DFT results

Within WC, GaBAs2 [P3m1] is found to have a DOS within ~0.2 eV of EF of 0.048 states/eV per atom.
Within rev-vdW-DF2, PbO-type iron telluride is found to have a DOS within ~0.2 eV of EF of 0.716 states/eV per atom, an average Fermi velocity of 2.910 10⁵ m/s, a degree of spin polarisation around EF of 15.08 %, a highest spin magnetic moment among all atomic sites of 1.957 μ_B, an intraband plasma frequency ωp (isotropic average) of 3.043 eV and an ωp (basal plane) of 2.844 eV. Measurements on it find an ordered moment of 2.3 μB (for Fe, approximate).
ScTiCo₄ [F4̄3m] (in the ScZrCo₄ lattice) was studied in DFT (PBEsol), where its DOS within ~0.2 eV of EF equals 1.311 states/eV per atom, its degree of spin polarisation around EF equals -36.05 % and its highest spin magnetic moment among all atomic sites equals 0.821 μ_B.
TiCu [R3̄m] was studied in r2SCAN meta-GGA, where its DOS within ~0.2 eV of EF equals 1.056 states/eV per atom and its average Fermi velocity equals 3.638 10⁵ m/s.
B2 MgAg ((001)-plane biaxial strain: +3%, cell clamped out of plane) was studied in DFT (PBE), where its DOS within ~0.2 eV of EF equals 0.292 states/eV per atom, its average Fermi velocity equals 12.45 10⁵ m/s, its elastic strain energy equals 12.46 meV atom⁻¹ and its half-trace of the in-plane stress tensor (compression negative) equals 3.582 GPa.
Within DFT-LDA, rock-salt scandium nitride is found to have a DOS within ~0.2 eV of EF of 0.035 states/eV per atom, a G_VRH of 172.2 GPa, a Hill-averaged Young's modulus of 409.9 GPa, an elastic constant C11 of 445.8 GPa, an elastic constant C12 of 108.0 GPa and an elastic constant C44 of 174.4 GPa.
Ta₃CN₂ [Amm2] (under biaxial strain of -1.2% in the (001) plane) was studied in DFT (PBEsol), where its DOS within ~0.2 eV of EF equals 0.212 states/eV per atom, its elastic strain energy equals 6.828 meV atom⁻¹ and its half-trace of the in-plane stress tensor (compression negative) equals -7.875 GPa.
Within AM05, gallium phosphide (GaP) [P6̄m2] is found to have a DOS within ~0.2 eV of EF of 0.401 states/eV per atom.
Within DFT-LDA, HfFeH₂ [Cmmm] (remark: doubtful) is found to have a DOS within ~0.2 eV of EF of 0.562 states/eV per atom.
Ni₂ZnCu [Fm3̄m] was studied in r2SCAN meta-GGA (remark: doubtful), where its DOS within ~0.2 eV of EF equals 0.250 states/eV per atom.
Within rev-vdW-DF2, SnPt2Se6 [P-3m1] (+3% uniaxial strain along [0001]) is found to have a DOS within ~0.2 eV of EF of 0.149 states/eV per atom.
Within DFT (PBE), MoAl₂ [P4/mmm] is found to have a DOS within ~0.2 eV of EF of 0.503 states/eV per atom and an average Fermi velocity of 4.162 10⁵ m/s.